First-principles data

When MgO4SnZn [P4122] is calculated with hybrid DFT (HSE06), the calculated band gap is 4.03 eV.